Calculated properties

- B2 IrZr: PBE+D3 spin moment of Ir 0.00 μB